crystal & symmetry & case & method & result \\
\hline
orthorhombic YSeCl & Pmmn & - & DD-r²SCANH & calculated bandgap energy 3.85 eV \\
hexagonal InS & P6$_3$/mmc & at 4 GPa & r²SCAN+D3(BJ) & harmonic mean of the directional hole effective masses 0.327 mₑ \\
MoPd7 & I4/mmm & -2.25% biaxial strain in the (100) plane & MEAM (force field) & mean atomic volume 14.6 Å³ per atom \\
rhombohedral Ga$_4$BP$_4$Sb & R3m & - & r²SCAN & mean atomic volume 20.1 Å³ per atom \\
LiNbIrTl & F-43m & - & GGA-PBEsol & formation energy -0.20 eV/atom \\
hexagonal W$_2$Fe$_3$As & P6$_3$/mmc & spins parallel & LDA & electronic density of states near the Fermi level (within about 0.4 eV) 1.262 states/eV per atom; near-E$_F$ spin polarization -30.91 %; maximum spin magnetic moment on a single atom 0.928 μB \\
rhombohedral B$_5$AlN$_4$P$_2$ & R3 & - & HSE & calculated bandgap energy 3.38 eV \\
MnZn3Te4 & R3m & spins 120° spiral & HSE & net magnetization 0.00 μB/atom \\